| formula | system | functional | remark | result |
|---|---|---|---|---|
| Ti substituting for Al at the coincidence interface of NiAl(110) with bcc Ta(110) | substituting on the most open Al site, one solute atom per 0.70 nm², matched at 2:3 surface cells, rotated by 0°, Ta strained by 0.1% and 0.1% | DFT (r2SCAN) | not checked against measurements; an idealized interface, with no sites tried inside the Ta | E_seg relative to a substitutional site in bulk NiAl (negative if bound) 0.15 eV |
| Mn substituting for Al at the coincidence interface of NiAl(110) with Ta-terminated WC-type TaN(0001) | substituting on the most open Al site, one solute atom per 1.51 nm², matched at 13:20 surface cells, rotated by 16.1°, TaN strained by 1.5% and -0.6% | DFT (r2SCAN) | not checked against measurements; an idealized interface, with no sites tried inside the TaN | E_seg relative to a substitutional site in bulk NiAl (negative if bound) -0.03 eV |
| Mn substituting for Ni at the Σ9 (221)[1-10] symmetric tilt grain boundary in CsCl-type NiAl | one solute atom per 0.74 nm² | DFT (r2SCAN) | not checked against measurements | E_seg,min (from a substitutional site in bulk NiAl, negative if bound) -0.57 eV |